Calculated properties

trigonal K2ReF6 (potassium rhenium fluoride) (P-3m1, trigonal) by OFR2 => magnetization M 0.33 Bohr magnetons per atom
orthorhombic intermetallic TiTaNi2Al4 (Pmm2, orthorhombic) by PET-OMat-S (machine-learned potential) (remark: without LO-TO splitting) => ω_max(Γ) 359 cm^-1
cubic intermetallic NbCoNiAl (F-43m, cubic) by LDA => DOS near EF (about ±0.4 eV) 0.968 states/eV per atom
tetragonal intermetallic NbZrInAl (P4mm, tetragonal) by LDA => DOS near EF (about ±0.2 eV) 0.532 states/eV per atom